Computed values

an O vacancy with added N near the interface of amorphous Al2O3 on amorphous InGaZnO4, 2.0 Å into the amorphous Al2O3 from interface 1 by DFT-HSE06 (remark: one site in one model; includes a wider rearrangement of the stack; this method missed its lab check) -> (+3/+2) charge transition level above the a-InGaZnO4 VBM 1.51 eV